Crystal & Space group & Case & Method & Result \\
\hline
InGaAl₄P₆ & P3m1, #156 & neutral phosphorus vacancy (site 6 of 6), 36-atom host supercell & r2SCAN & computed E_LUMO − E_HOMO 0.000 eV; computed largest eigenvalue gap in the neighborhood of the Fermi level 0.233 eV \\
Y2NiGe6 & Amm2 & - & r2SCAN+SOC & computed E_g 0.00 eV \\
Ba₂MgF₆(101̄0) & P3̄m1, #164 & 5.0 Å slab & HSE06 & computed minimum direct band gap 6.337 eV \\
Y6RuSb2 & P-62m & - & r2SCAN & electronic density of states near the Fermi level (within about 0.2 eV) 0.994 states/eV per atom \\
Cu₂HgSnSe₂Te₂ & C2, #5 & bromine at the selenium position, substituted fraction x = 1/8 & PBEsol & electronic density of states near the Fermi level (within about 0.4 eV) 0.200 states/eV per atom \\
Ti3Fe2Pd & - & (110) film, about 8 Å thick (on the ordered crystal's own axes), with Co for the outermost Fe & HSE06 & E_vac − E_F 4.29 eV \\
ScNbO₄ (scandium niobate) & Cmmm, #65 & - & PBEsol & mean atomic volume 11.8 Å³/atom \\
Hf2ZrRhAu2Al3 & Amm2 & - & vdW-DF3-opt2 & electronic density of states near the Fermi level (within about 0.4 eV) 0.569 states/eV per atom \\